DFT results

[DFT-r2SCAN] Sc2Y2BCl5 (space group C2/m): average partial charge on yttrium by Bader partitioning = 1.71 e, average partial charge on scandium by Bader partitioning = 1.61 e, average partial charge on boron by Bader partitioning = -2.54 e, average partial charge on chlorine by Bader partitioning = -0.82 e
[DFT-r2SCAN] Ru2La2Ge2C (space group C2/m): orbital-resolved DOS at EF for La 5d (eV⁻¹ per La atom) = 0.66, orbital-resolved DOS at EF for La 4f (eV⁻¹ per La atom) = 0.079, orbital-resolved DOS at EF for Ru 4d (eV⁻¹ per Ru atom) = 0.61, orbital-resolved DOS at EF for Ge 4s (eV⁻¹ per Ge atom) = 0.028, orbital-resolved DOS at EF for Ge 4p (eV⁻¹ per Ge atom) = 0.27, orbital-resolved DOS at EF for C 2p (eV⁻¹ per C atom) = 0.17
[DFT-r2SCAN] SnEuBa (space group Pnma): average partial charge on barium by Bader partitioning = 1.15 e, average partial charge on europium by Bader partitioning = 1.10 e, average partial charge on tin by Bader partitioning = -2.25 e
[DFT-r2SCAN] Zn9Ag2Sr (space group R-3m): Ag 4d orbital occupancy per atom = 9.9, band center ε_4d − EF of occupied Ag states = -4.89 eV, Zn 3d orbital occupancy per atom = 10, band center ε_3d − EF of occupied Zn states = -7.84 eV
[r2SCAN+rVV10] InMnLaTe3 (space group Cmcm): magnitude of the spin contribution to the manganese magnetic moment in the presence of SOC = 4.27 μ_B
[DFT-r2SCAN] AlPdNiHf (space group P63mc): calculated Eg (with SOC) = 0.00 eV
[r2SCAN+rVV10] Cu2FrICl2 (space group P21/m): volume = 28.2 A^3/atom
[DFT-r2SCAN] RuSc3B7 (space group Cmcm): ε′(633 nm) = 9.5, imaginary part of the relative permittivity at 633 nm = 15
[DFT-r2SCAN] Sn4Sr3Ba2 (space group P21/c): enthalpy of formation = -0.78 eV/atom
[DFT-r2SCAN] Zn5Ir3 (space group Cmmm): plasma frequency = 4.63 eV, Fermi velocity vF (rms) = 5.66 ×10⁵ m/s, ρ·λ = 13.9 ×10⁻¹⁶ Ω m², minimum unscreened plasma frequency = 3.93 eV, max. plasma freq. = 5.04 eV, product of resistivity and electron mean free path along the most favourable axis = 12.1 ×10⁻¹⁶ Ω m²
[DFT-r2SCAN] Ba2B2O5 (space group P21/c): K/G = 2.99, longitudinal wave velocity = 4.51 km s⁻¹, vt = 2.17 km s⁻¹, Debye-averaged speed of sound = 2.44 km s⁻¹, θ_Debye = 288 K, κ_min = 0.77 W m⁻¹ K⁻¹
[DFT-r2SCAN] NaMgCoH6 (space group F-43m): compression modulus = 58 GPa